- CdZnSiTe4 [Ama2]: PET-OMat-S (machine-learned potential) ΔHf -0.28 eV atom⁻¹
- Ag7Mg [P-6m2]: r2SCAN ΔHf -0.06 eV atom⁻¹
- Ag2CuSn3 intermetallic [P63/mmc]: PBEsol ΔHf -0.03 eV atom⁻¹
- PbZnS2 [P-4m2]: r2SCAN ΔHf -0.62 eV atom⁻¹